Simulation summary

[HSE06 ΔSCF on r²SCAN geometries] monoclinic IGZO (space group P2/m, no. 10), defect pair of an oxygen interstitial and a tungsten atom occupying an indium lattice site, Ga and Zn ordered in rows, charge +1, on the In site with 6 O at 2.17 to 2.23 Å, atom: In with 5 O at 2.08 to 2.28 Å, 2.1 Å from the defect (remark: such values missed their lab check, which had only other elements): ΔE_B(In 3d) relative to the same site in the perfect lattice = 0.71 eV, In 3d core-level binding energy shift relative to the average over In sites in the perfect crystal = 0.73 eV